monoclinic W2Se3S in Cm, #8
functional: r2SCAN+D3(BJ)
remark: doubtful: it includes the strain energy of another functional's geometry
E_f: -0.71 eV/atom